{"compound": "o'-P2O5", "space_group": "Pnma", "method": "DD-r²SCANH", "theoretical E_gap [eV]": 10.02, "measured": "P2O5 (amorphous): optical gap 8.6 eV (UV absorption edge)"}